Computed values

crystal, case, method, remark, result
m-hafnium dioxide, "nitrogen-nitrogen pair (N_{O}–N_{O}), on the O site with 4 Hf neighbours at a mean 2.20 Å and the O site with 4 Hf neighbours at a mean 2.20 Å, net spin 1 μB at charge -1 and 0 μB at charge -2, in a metastable form at charge -2", DFT-r2SCAN, one charge is never the lowest (negative U); the pair isn't bound at some charges; such energies were too low in their lab check, vertical emission energy if radiative (electron capture at charge -1) 2.20 eV; vertical photoionization energy (electron release from charge -2) 4.09 eV
A-lanthanum(III) oxide, "carbon substituting for oxygen (C_{O}), net spin 1 μB at charge +3 and 2 μB at charge +2, in a metastable form at charge +2", DD-r²SCAN, one charge is never the lowest (negative U); such values missed their lab check, vertical emission energy if radiative (electron capture at charge +3) 0.38 eV; vertical photoionization energy (electron release from charge +2) 2.75 eV